Computed values

## N_O in amorphous In-Ga-Zn-O (In:Ga:Zn = 4:1:1)
HISS results
remark: a learned potential made the glass; not checked against measurements, and a related check on crystals missed
standard deviation over sites of the transition level (+1/-1): 0.25 eV
standard deviation over sites of the transition level above valence band (+1/-1): 0.29 eV

## V_O filled by one H in amorphous In-Ga-O, In:Ga = 1:5
hybrid DFT (HSE06) results
remark: a learned potential made the glass; not checked against measurements; the RPA puts such levels lower in energy; some of its traps are shallow in r2SCAN, and may ionise in a larger cell
standard deviation over sites of the transition level (+1/-1): 0.27 eV
standard deviation over sites of the transition level (+1/-1, after any downhill hop at each charge): 0.29 eV